An O atom (bonded to 1 In, 1 Ga and 2 Zn; 3.80 Å from the defect) at interstitial H (charge -1; as a hydroxyl; nearest metals Ga at 2.3 Å, Ga at 2.4 Å, Zn at 2.4 Å, In at 2.6 Å and Zn at 2.7 Å) in amorphous InGaZnO4 was studied in DFT (r2SCAN) (remark: not checked against measurements; a learned potential made the glass; it may ionize in a larger cell; metals trap two of the electrons, and in HSE06 such forms are almost never as stable as charge +1; includes a lasting rearrangement of the glass; without the cell's charged background, about 0.2 eV higher per unit of positive charge; with the core hole its sign may differ), where its initial-state contribution to the O 1s binding energy shift from the average over O atoms in the defect-free film equals -0.28 eV and its O 1s binding energy shift in the initial-state approximation, relative to the same atom without the defect equals -0.22 eV.